Simulation summary

2×1-reconstructed Ge(100) with each dimer atom terminated by one H, reaction Ge-H* + InMe3 → Ge-Me* + InHMe2 (ligand's swap with surface hydrogen), A = 1.28 nm² per surface cell | r2SCAN+rVV10 | r(Ge-C), bond formed, in the product geometry: 1.98 Å